Calculated properties

* wurtzite GaN [P63mc], B on Ga's site next to Li on Ga's site, charge -1, spin 1/2, about C1 symmetry, nucleus: Ga with 4 N at 1.92 to 2.02 Å, 2.02 Å from the atom with the most spin: PBEsol on HSE06 geometries (remark: the isotropic part lacks core polarization) ⁶⁹Ga isotropic hyperfine coupling -72.7 MHz, b(⁶⁹Ga) (axial hf term, A∥ = a + 2b) -2.22 MHz
* rutile tin dioxide, substitutional aluminum impurity at the tin site (AlSn), net spin 1 μB at charge 0 and 0 μB at charge -1: HSE (remark: the carrier changes its orbital on the way; from an extrapolated curve; such barriers missed their lab check, and real ones can be far lower) Marcus barrier for conduction-band electron capture by the 0 charge state 0.19 eV, E_b,p (classical, CC diagram, q = -1 before capture) 0.02 eV, activation barrier for capture of a hole at charge -1, Marcus model 0.03 eV
* initially clean Ta(110) after adsorption of 1.1 O atoms per nm², 0.92 nm² cell: r2SCAN+rVV10 initial-state mean Bader charge of the surface tantalum atoms that go on to bond 1 added O -0.12 e, mean net atomic charge (Bader) after modification, surface Ta with 1 added O neighbours 0.35 e, pre-modification average Ta–Ta back-bond distance (bonds that remain unbroken) at surface Ta sites that bind 1 added O 2.825 Å, d_bb(Ta–Ta), mean over intact back bonds, after modification, surface Ta bonded to 1 added O 2.880 Å
* gas-phase silylation Mo((CH3)3CN)2Cl2 + SiH4 → Mo((CH3)3CN)2(SiH3)Cl + HCl: transition-state theory with Eckart tunneling on ωB97M-V//ωB97X-D3(BJ) (remark: not checked against measurements) base-10 logarithm of the limiting high-pressure rate constant k_∞ in cm³ molecule⁻¹ s⁻¹ at 100 °C -32.7, base-10 logarithm of the limiting high-pressure rate constant k_∞ in cm³ molecule⁻¹ s⁻¹ at 200 °C -28.6, base-10 logarithm of the limiting high-pressure rate constant k_∞ in cm³ molecule⁻¹ s⁻¹ at 300 °C -25.9, base-10 logarithm of the limiting high-pressure rate constant k_∞ in cm³ molecule⁻¹ s⁻¹ at 400 °C -24.0
* SiO₂ on the (001) surface of relaxed Si₀.₂₅Ge₀.₇₅, Ge dangling bond (backed by two Si and one Ge) (charge -1; 0.9 Å into the Si0.25Ge0.75 from the interface; nearest its centre are Ge at 0.0 Å, Si at 2.4 Å and Si at 2.5 Å) in a stack: PBEsol on HSE06 geometries (remark: atoms' shifts narrowly missed their lab check; one small model of the interface; the alloy is an ordered stand-in) initial-state Ge 2p binding energy shift due to the defect, for a single atom 0.0 Å from the defect centre -0.96 eV, initial-state Si 2p binding energy shift due to the defect, for a single atom 2.4 Å from the defect centre -0.47 eV, initial-state Si 2p binding energy shift due to the defect, for a single atom 2.5 Å from the defect centre -0.48 eV, initial-state Ge 2p binding energy shift due to the defect, for a single atom 2.5 Å from the defect centre -0.48 eV, initial-state O 1s core-level shift (CLS) in binding energy due to the defect for a single atom at 3.1 Å from its centre (lower in value of 2 inequivalent sites there) -0.43 eV, defect-induced initial-state O 1s binding-energy shift for one atom 3.1 Å from the defect center (higher-valued of 2 site types at that distance) -0.32 eV
* bare, unpassivated (001) surface of the C54 polymorph of TiSi₂, Sn atom (bonded to 2 N, and to 2 Si of the surface) of intact adsorbed Sn(NMe2)4, coverage 0.64 per nm²: r2SCAN on r2SCAN+rVV10 geometries (remark: the thin slab distorts; the surface is metastable, as it has a lower form; partly dissociated, with a bond stretched by over 18%; at best metastable, as a reacted form is lower) net Bader charge of the tin atom in the ground state 1.57 e, Bader atomic charge q(Sn) in the core-hole final state, hole charge counted 1.50 e, gain in QTAIM electron population of the adsorbate due to the core hole (exaggerates the charge transfer) 0.98
* amorphous In-Zn oxide (In:Zn = 1:5), O atom (neighbours Zn at 1.98 Å (which has 4 O), In at 2.05 Å (4 O), In at 2.07 Å (5 O); 2.35 Å from the defect) at an O vacancy (charge +2; the missing O was bonded to 2 In and 2 Zn; nearest metals In at 2.4 Å, In at 2.5 Å, Zn at 2.6 Å, Zn at 2.6 Å and Zn at 3.4 Å): LAK with a full core hole on r2SCAN geometries (remark: such values missed their lab check; a learned potential made the glass) O K-edge onset energy relative to that of the same atom in the defect-free cell -0.02 eV, O K-edge XAS centroid shift vs. the same atom in the defect-free structure -0.15 eV
* Mg₃CdTe₄ [P-43m], substitutional gadolinium impurity at the magnesium site (GdMg), an ordered alloy: DD-RSH-CAM r_min(Gd–Te), charge state q = -1 2.97 Å, Gd displacement from the ideal lattice site, charge state -1 0.33 Å
* reaction Pt(CH2CHCH2)2* → Pt(CH2CHCH2)(CH2CHCH)* + H* on Si-terminated PtSi(011) (axes b < a < c) precovered with 3.8 CH2CHCH2 per nm², 1.58 nm² cell: rev-vdW-DF2 (remark: this method missed its lab check on clean surfaces' barriers; the layer rearranges into a higher form than its reference, and a lower one may exist) activation energy from the adsorbed reactant 1.72 eV, coverage-induced shift of the transition-state energy from its clean-surface value, both relative to the gas phase 2.27 eV
* product complex of the gas-phase abstraction Cu(iPr-amd) + O → Cu(CH3CH(CH3)NC(CH3)NC(CH3)CH3) + OH, triplet; iPr-amd: N,N'-diisopropylacetamidinate: ωB97X-D3(BJ) S − ΣS(free reactants) at 298 K, 1 bar -103.4 J/(mol K), Cu–O bond length (additional bond between the reactants) 1.78 Å, order of the additional copper-oxygen bond between the two reacting species from Mayer analysis 1.06, sum of Hirshfeld charges on the atoms of the first reactant 0.49 e, net spin population (α − β) on the first reactant moiety 1.85
* Rh(CH₂CHCH₂)(CO)₂ on the Al/Rh-terminated RhAl(110) surface at an initial Rh adatom coverage of 15.8 nm⁻², 1.01 nm² cell: rev-vdW-DF2 (remark: it may split as it lands) Bader charge on the adsorbate (net) -0.27 e, ΔΦ (after minus before adsorption) -0.31 eV, highest unscaled harmonic adsorbate frequency ω_max 3114 1/cm
* amorphous HfO₂ with one added Fe atom, mean over cells' lowest sites: DD-PBE0 on r2SCAN geometries (remark: not checked against measurements; a learned potential made the glass) (3+/2+) defect level above the top of the valence band 2.36 eV, (2+/1+) defect level above the top of the valence band 4.13 eV
* otherwise clean GaAs(001)-β2(2×4) surface, reaction C2H5* + H* → C2H6(g) (recombinative desorption) at a threefold atom at the trench's edge and the dimer atom that it bears (Ga-C2H5 and As-H), 2.55 nm² cell: RPBE//r2SCAN+rVV10 (remark: r2SCAN+rVV10 missed its lab check on barriers; a higher saddle may lie on the way; the surface rearranged as it relaxed) E_act 1.61 eV, E_a,rev (from adsorbed products) 2.05 eV
* inward diffusion of N at the Mo/Si-terminated tetragonal MoSi₂(110) surface, the most weakly bound atom of an adsorbed layer of 9.3 N atoms/nm² (5 per cell), with the others left on the surface, from its most stable site up to 2.15 Å deep to that 2.15 to 4.3 Å deep: BEEF-vdW + harmonic transition-state theory on rescaled rev-vdW-DF2 geometries and vibrations (remark: not checked against measurements; the layer reconstructs the surface, and other reconstructions may be lower; a whole plane shifted sideways, so it may depend on the slab's size) log10 k (k in s⁻¹) at 200 °C -25.0, log10 k (k in s⁻¹) at 300 °C -18.4, log10 k (k in s⁻¹) at 400 °C -13.7
* wurtzite AlN [P63mc], Os on Al's site, charge -2, spin 3/2, about C3v symmetry, nucleus: Al with 4 N at 1.83 to 1.91 Å, 3.36 Å from the atom with the most spin, mean of 3 alike: HSE (remark: the isotropic part lacks core polarization) smallest-magnitude principal component of A(²⁷Al) 4.31 MHz, ²⁷Al principal hyperfine constant A_ii (middle in magnitude) 5.06 MHz, largest-magnitude principal component of A(²⁷Al) 6.09 MHz
* Ge(100)-(2×1) with every dimer capped by one OH and one H, the OH groups aligned on one side of the row, In atom (in C2H6In; bonded to 2 C, and to 2 O of the surface) of reacted InMe3 (split into C2H6In (on O) and CH3 (on Ge)), coverage 0.78 per nm²: r2SCAN on r2SCAN+rVV10 geometries (remark: other products may be lower) net Bader charge of the indium atom in the ground state 1.39 e, Bader atomic charge q(In) in the core-hole final state, hole charge counted 1.79 e, gain in QTAIM electron population of the adsorbate due to the core hole (exaggerates the charge transfer) 0.25
* amorphous oxide of Ga and Zn in the atomic ratio 1:2, Zn atom (bonded to 4 O; 3.38 Å from the defect) at interstitial H (charge -1; as H on metal; nearest metals Zn at 1.7 Å, Ga at 1.7 Å, Ga at 2.7 Å, Zn at 2.8 Å and Zn at 3.1 Å): r²SCAN (remark: such values missed their lab check; a learned potential made the glass; usually not the lowest form at this charge; the sign means little, as η is near 1) ⁶⁷Zn quadrupole coupling C_Q (eQV_zz/h) -14.5 MHz, quadrupolar asymmetry 0.99
* amorphous oxide of In and Ga in the atomic ratio 1:5, O atom (bonded to 1 In and 2 Ga; 3.02 Å from the defect) at interstitial H (charge -1; as H on metal; nearest metals Ga at 1.6 Å, Ga at 2.3 Å, Ga at 2.4 Å, Ga at 2.8 Å and Ga at 3.0 Å): r²SCAN (remark: not checked against measurements; a learned potential made the glass; usually not the lowest form at this charge; without the cell's charged background, about 0.2 eV higher per unit of positive charge; with the core hole its sign may differ) initial-state O 1s core-level binding energy shift relative to the O average in the defect-free film -0.21 eV, initial-state O 1s core-level binding energy shift relative to the same atom in the defect-free structure -0.05 eV
* Si₃N₄ on the polar planes of Al₀.₂₅Ga₀.₇₅N, Ga atom (bonded to 3 N at 1.99 to 2.03 Å and 1 Si at 2.53 Å; 0.0 Å from the defect's centre; 0.5 Å into the Al0.25Ga0.75N from the interface at the metal face (0001) of Al0.25Ga0.75N) at a Ga dangling bond (backed by three N) (charge -1; 0.5 Å into the Al0.25Ga0.75N from the interface at the metal face (0001) of Al0.25Ga0.75N) in a stack: HSE06 ΔSCF (remark: atoms' shifts narrowly missed their lab check; one small model of the interface; the defect has rebonded away from its first site) E_B(Ga 2p, with defect) − E_B(Ga 2p, same atom without defect) -0.40 eV
* alpha-Al2O3 [R-3c], Y on Al's site next to Y on Al's site, charge +1, spin 1/2, about C1 symmetry, nucleus: Y with 8 O at 2.07 to 3.00 Å, part of the defect, 4.12 Å from the atom with the most spin: HSE (remark: the isotropic part lacks core polarization) A_iso(⁸⁹Y) -11.5 MHz, anisotropic ⁸⁹Y hyperfine parameter b (A∥ = a + 2b) -4.35 MHz
* reaction Al(CH₃)₃* → Al(CH₃)₂* + CH₃* on the Al/Sc termination of Al₃Sc(111) precovered by acac at 2.5 per nm², 2.03 nm² cell, acac: acetylacetonate: rev-vdW-DF2 (remark: this method missed its lab check on clean surfaces' barriers; the layer rearranges into a higher form than its reference, and a lower one may exist; it binds differently on the clean surface; the clean surface's cell may differ in width) coverage-induced shift of the transition-state energy from its clean-surface value, both relative to the gas phase 0.57 eV
* bare diamond(100), with symmetric dimers (2×1), etch step CHF3(g) → CF2 (near the surface, with no covalent bond to it) + F (on 1 C) + H (on 1 C) (CHF3 breaking its C-F bond), 1.01 nm² cell: r2SCAN+rVV10 (remark: other bonds change too; r2SCAN+rVV10's magnetism here may be an artefact; charges from the smooth valence density) net atomic charge of the reacting F in the TS from Bader analysis -0.53 e
* non-crystalline In–Ga–Zn oxide with [In]:[Ga]:[Zn] = 5:1:3, O atom (bonded to 1 In, 1 Ga and 2 Zn; 3.00 Å from the defect) at an O vacancy holding one H (charge -1; as H on metal; the missing O was bonded to 3 In and 1 Zn; nearest metals In at 1.6 Å, In at 2.0 Å, Zn at 2.1 Å, In at 2.7 Å and In at 3.4 Å): LAK on r2SCAN geometries (remark: such values missed their lab check; a learned potential made the glass; it may ionize in a larger cell; metals trap two of the electrons, and in HSE06 such forms are almost never as stable as charge +1) ¹⁷O QCC (C_Q) -2.46 MHz
* monoclinic ZrO2 [P21/c], Ir on Zr's site, net spin 1 μB at charge 0 and 0 μB at charge -1: HSE (remark: such values missed their lab check) 0 K emission peak width (FWHM) for capture of a CBM electron by the 0 charge state 0.52 eV
* MgZnSe2 [P-4m2], interstitial Mn, an ordered alloy: DD-RSH-CAM (remark: a lower state may be missing; this method missed its lab check on levels) luminescence band width at room temperature for capture of a hole by the defect with charge +1 0.57 eV
* NbCl₅ + Ga(CH₃)₃ → Nb(CH₃)Cl₄ + Ga(CH₃)₂Cl (gas-phase ligand exchange): CCSD(T)//ωB97X-D3(BJ) (remark: not checked against measurements) ΔH_r(T = 298 K) -29.7 kJ/mol
* polar orthorhombic (Pca21) HfO2 with In on 6.25% of the cation sites and compensating vacancies on 1.56% of the O sites, clamped to the polar phase's (001) plane at +2% biaxial strain, in its own lowest orientation, one quasi-random Hf30In2O63 cell: r²SCAN (remark: not checked against measurements) ΔE vs. polar Pca21 film -14.8 meV per formula unit
* hydroxyl-covered wurtzite-type ZnO(0001) bearing 5.6 bridge-bonded OH groups per square nanometer, C atom (in C10H14InO4; bonded to O and 2 C; one of 4 alike) of the adsorbed product of the step O-H* + In(acac)3 → O-In(acac)2* + Hacac, coverage 0.92 per nm²: r2SCAN ΔSCF on r2SCAN+rVV10 geometries (remark: not checked against measurements; the slab has an unscreened polarization field; the product may have lower forms; less sure, as electrons probably drifted into a level that the hole pulls down) core-level C 1s binding-energy shift (relative to C bonded to O and 2 C in gaseous In(acac)3) -1.67 eV, final-state (screening) part of the C 1s shift (relative to C bonded to O and 2 C in gaseous In(acac)3) -1.07 eV
* cyclo[CH(SiI₃)CHCHCHCH]* decomposition to (Cp)* and SiI₃* over Si-terminated HfSi(210) (indexed with b < c < a): harmonic transition-state theory on r2SCAN+rVV10//rev-vdW-DF2 (remark: the same calculation in rev-vdW-DF2 missed its lab check on barriers; an adsorbate has partly split; it probably has a faster way to split; further bonds break past the saddle) log10(k_rev/s⁻¹) at 300 °C, per site at unit coverages -3.9
* Nb impurity at the Σ5 (310)[001] symmetric tilt grain boundary in face-centered cubic Rh, substituting on the most open Rh site, one solute atom per 0.91 nm²: r²SCAN (remark: this method missed its lab check) segregation energy from substitutional solution in bulk rhodium (negative when the solute is bound) -0.07 eV
* low quartz (silica), complex formed by a substitutional gallium impurity at the silicon site and a substitutional nitrogen impurity at the oxygen site (GaSi–NO), in its lowest form at each charge: DD-r2SCAN (remark: the supercell may bias an open shell's anisotropy; depends on the cell's size; not checked against measurements) strain derivative of the defect formation energy, dE_f/dε, for biaxial tension in the (001) plane, q = +1, E_F at the VBM -53 meV/%, dE_f/dε for uniaxial stress ∥ [100] (ε > 0 in tension, q = +1, E_F = E_VBM, min. over orientations) -104 meV/%, formation energy change per unit tensile strain under [100] uniaxial stress, highest value over orientations, q = +1, E_F at the valence band maximum 75 meV/%
* a single Y adatom on W(110): RPBE (remark: the same calculation in r2SCAN+rVV10 missed its lab check on metal adatoms) E_b of the adatom relative to the free atom (negative = bound) -4.784 eV